Computed values

At the LDA level, a (11-20) slab of BaGeAs in P-6m2 (13.7 Å film) shows a density of states within about 0.2 eV of the Fermi energy of 0.291 states/eV per atom.
At the r2SCAN+SOC level, a (11-20) slab of Sc3GeS2 in P-3m1 (3.7 Å film) shows a density of states within about 0.2 eV of the Fermi energy of 0.516 states/eV per atom.
At the v2-sregTM level, a (110) slab of LaYAgAl in P4mm (7.6 Å film) shows a density of states within about 0.2 eV of the Fermi energy of 1.020 states/eV per atom.
According to PBEsol, the (100) surface of Ga2Sn2Bi in P4/mbm (8.6 Å film) has a density of states within about 0.2 eV of the Fermi energy of 0.485 states/eV per atom.
According to r2SCAN, a (101) slab of Y5Pd4In in P4/mmm (6.9 Å film) has a density of states within about 0.2 eV of the Fermi energy of 0.663 states/eV per atom.
According to PBEsol, the (10-10) surface of CaTaN2 in R-3m (5.4 Å film) has a density of states within about 0.2 eV of the Fermi energy of 0.378 states/eV per atom.
At the v2-sregTM level, a slab cut parallel to the (001) plane of HfAg (about 13 Å thick, with Zr for the outermost Hf) shows a density of states within about 0.2 eV of the Fermi energy of 1.012 states/eV per atom.
According to vdW-DF2, a (110) slab of TiVCrMn in P4mm (8.2 Å film) (remark: doubtful: the cells may be in different spin or electronic states, so their differences needn't come from the stated change) has a density of states within about 0.2 eV of the Fermi energy of 1.351 states/eV per atom.
At the HSE06 level, a (10-10) slab of Nb4V2C3 in P31m (4.6 Å film) shows a density of states within about 0.2 eV of the Fermi energy of 0.639 states/eV per atom.
At the LDA level, TiIn in Pmma shows a density of states within about 0.2 eV of the Fermi energy of 1.162 states/eV per atom.
At the r2SCAN level, a (10-10) slab of Mg5In in R32 (6.3 Å film) (remark: doubtful) shows a density of states within about 0.2 eV of the Fermi energy of 0.465 states/eV per atom.
At the LDA level, an ultrathin sheet of NbSe5 in Cmcm (3 layers) shows a density of states within about 0.2 eV of the Fermi energy of 0.348 states/eV per atom.